DFT results

At the r2SCAN on r2SCAN+rVV10 geometries level, a surface W atom (bonded to 10 W, and to O and C of the adsorbate; level with the adsorbate-free surface's top heavy atom; one of 2 alike) beside reacted COS (split into CO (on W) and S (on W)) on clean W(110) (at a coverage of 0.88/nm²) (remark: other products may be lower) shows an initial-state Bader charge of W (no core hole) of 0.25 e, a Bader charge on core-ionised W, counting the hole's positive charge of -0.31 e and an initial-state W 4f7/2 CLS range over like atoms (max − min) of 0.13 eV.